Computed values

a-TiO2 slab with 4.1 surface OH per nm², reaction C4H12NOSi* + H* → C4H13NOSi at a full inhibitor layer of bis(dimethylamino)dimethylsilane (bound by SiMe2(NMe2)2 + H* → SiC4H12N* + C2H7N; 2.0 per nm²), lateral cell area: 1.46 nm² | transition-state theory on HSE06-D3(BJ)//r²SCAN+rVV10 (remark: r2SCAN+rVV10 missed its lab check on layers' densities and losses; a higher saddle may lie on the way; one patch of a glass that a learned potential made) | activation energy of the forward reaction from the local Arrhenius slope at 250 °C: 0.77 eV | log10[k₊ (s⁻¹)] for the forward reaction at 250 °C: 4.6 | log10 of the reverse rate constant in s⁻¹ at 250 °C: 6.0
amorphous HfO2 with 6.7 OH per nm², reaction C6H6N* + H* → aniline at a full inhibitor layer of aniline (bound by aniline + OH* → C6H6N* + H2O; 4.2 per nm²), 1.19 nm² cell | transition-state theory on optB88-vdW//r²SCAN+rVV10 (remark: r2SCAN+rVV10 missed its lab check on layers' densities and losses; a higher saddle may lie on the way; an unconfirmed saddle; one patch of a glass that a learned potential made; with estimated vibrations) | activation energy of the forward reaction from the local Arrhenius slope at 250 °C: 0.67 eV | log10[k₊ (s⁻¹)] for the forward reaction at 250 °C: 7.0 | log10 of the reverse rate constant in s⁻¹ at 250 °C: 2.1
amorphous Si3N4 with 4.3 NH2 and 4.3 NH per 100 Å² of surface, reaction C4H7O2* + H* → C3H8 + CO2* at a full inhibitor layer of butanoic acid (bound by nPrCOOH + NH2* → C4H7O2* + NH3; 4.3 per nm²), lateral cell area: 1.16 nm² | transition-state theory on optB88-vdW//r²SCAN+rVV10 (remark: r2SCAN+rVV10 missed its lab check on layers' densities and losses; its edge-sharing tetrahedra may be unusually reactive; one patch of a glass that a learned potential made; the slab has a lower form) | activation energy of the forward reaction from the local Arrhenius slope at 250 °C: 3.39 eV | log10[k₊ (s⁻¹)] for the forward reaction at 250 °C: -19.3 | log10 of the reverse rate constant in s⁻¹ at 250 °C: -19.2 | base-10 logarithm of the product desorption rate constant in s⁻¹ at 250 °C: 12.1
a-Al2O3 slab with 7.2 surface OH per nm², reaction CH3S* + H* → MeSH at a full inhibitor layer of methanethiol (bound by MeSH + OH* → CH3S* + H2O; 4.5 per nm²), lateral cell area: 1.11 nm² | transition-state theory on HSE06-D3(BJ)//r²SCAN+rVV10 (remark: r2SCAN+rVV10 missed its lab check on layers' densities and losses; an unconfirmed saddle; one patch of a glass that a learned potential made; the slab has a lower form; with estimated vibrations) | activation energy of the forward reaction from the local Arrhenius slope at 250 °C: 1.02 eV | log10[k₊ (s⁻¹)] for the forward reaction at 250 °C: 3.7 | log10 of the reverse rate constant in s⁻¹ at 250 °C: 10.6